Simulation summary

hydroxylated monoclinic HfO2(001) (bridging OH density 7.6 nm⁻²), band of the antisymmetric Hf-O stretch of O bonded to three Hf (the 2nd highest in wavenumber of 3 such; one mode per cell) at the reacting site after the step O-H* + O-HfCl3* → (O)2HfCl2* + HCl (earlier: HfCl4 binds at O-H and loses Cl as HCl; one surface proton had also moved), in-plane cell area of 1.1 nm² by PBEsol (remark: the product may have lower forms) → average length of the bonds undergoing the stretching vibration 2.043 Å
bare h-La2O3(0001), band of the La-O stretch of O bonded to La and Mo (mixed with the antisymmetric La-O stretch of O bonded to three La and Mo; the lower in wavenumber of 2 such; 2 modes per cell) at the reacting site after the step MoO2Cl2 → MoO2Cl* + Cl*, in-plane cell area of 1.2 nm² by r²SCAN+rVV10 (remark: the product may have lower forms) → average length of the bonds undergoing the stretching vibration 2.432 Å, longitudinal Cartesian force constant between the bonded atoms 3.0 eV/Å², contribution of the assigned motion to the band 75 %
α-quartz SiO2(0001) with 9.7 geminal silanols per nm², band of the Si-O stretch of OH bonded to Si (2 modes per cell) at the reacting site before the step O-H* + HfCl4 → O-HfCl3* + HCl, 1.4 nm² cell by PBEsol → average length of the bonds undergoing the stretching vibration 1.626 Å
amorphous InGaZnO4 surface carrying 6.9 × 10¹⁴ OH/cm², band of the antisymmetric C-H stretch of CH3 bonded to Si (the lower in wavenumber of 2 such; one mode per cell) at the reacting site after the step O-H* + O-SiMe2(NMe2)* → (O)2SiMe2* + HNMe2 (earlier: SiMe2(NMe2)2 binds at O-H and loses NMe2 as HNMe2), in-plane cell area of 1.2 nm² by r²SCAN+rVV10 (remark: one small patch, and a learned potential made the glass; the product may have lower forms) → average length of the bonds undergoing the stretching vibration 1.098 Å, longitudinal Cartesian force constant between the bonded atoms 29.2 eV/Å²
hydrogen-terminated silicon (100)-(2×1) with one hydrogen atom at each end of every dimer, band of the C-C stretch of CH bonded to two C and Ru (the lower in wavenumber of 2 such; one mode per cell) at the reacting site after the step Si-H* + RuCp2 → Si-Ru(C5H5)* + CpH, in-plane cell area of 1.2 nm² by PBEsol (remark: the product may have lower forms) → average length of the bonds undergoing the stretching vibration 1.435 Å
β-Si3N4(0001) with 6.0 NH2/nm² and 6.0 NH/nm², band of the Si-C stretch of CH3 bonded to Si (the lower in wavenumber of 2 such; one mode per cell) at the reacting site after the step N-H* + SiMe2(NMe2)2 → N-SiMe(NMe2)2* + CH4, in-plane cell area of 1.5 nm² by r²SCAN+rVV10 (remark: the product may have lower forms) → average length of the bonds undergoing the stretching vibration 1.871 Å, longitudinal Cartesian force constant between the bonded atoms 14.3 eV/Å², contribution of the assigned motion to the band 29 %
Ru(0001), with a quarter layer of O in hcp hollows (2×2), band of the symmetric C-H stretch of CH3 bonded to N (6 modes per cell) at the reacting site after the step Hf(NMe2)4 → Hf(NMe2)3* + NMe2*, in-plane cell area of 1.0 nm² by rev-vdW-DF2 (remark: the product may have lower forms) → average length of the bonds undergoing the stretching vibration 1.109 Å
bare Rh(111), band of the symmetric C-H stretch of CH3 bonded to three Rh (one mode per cell) at the reacting site after the step InMe3 → InMe2* + Me*, 1.0 nm² cell by r²SCAN+rVV10 (remark: the product may have lower forms) → average length of the bonds undergoing the stretching vibration 1.118 Å, longitudinal Cartesian force constant between the bonded atoms 24.4 eV/Å²
uncovered (111) face of aluminum, band of the Al-Mo stretch of Mo bonded to four Al and four Cl (mixed with the motion of the slab's own bonds; Al-Cl stretch of Cl bonded to Al and Mo; one mode per cell) at the reacting site after the step MoCl5 → MoCl4* + Cl*, in-plane cell area of 1.1 nm² by PBEsol (remark: the product may have lower forms) → average length of the bonds undergoing the stretching vibration 2.567 Å
uncovered (111) face of iridium, band of the Mo-Cl stretch of Cl bonded to Mo (one mode per cell) at the reacting site after the step MoOCl4 → MoOCl3* + Cl*, in-plane cell area of 1.0 nm² by r²SCAN+rVV10 (remark: the product may have lower forms) → average length of the bonds undergoing the stretching vibration 2.287 Å, longitudinal Cartesian force constant between the bonded atoms 12.3 eV/Å², contribution of the assigned motion to the band 78 %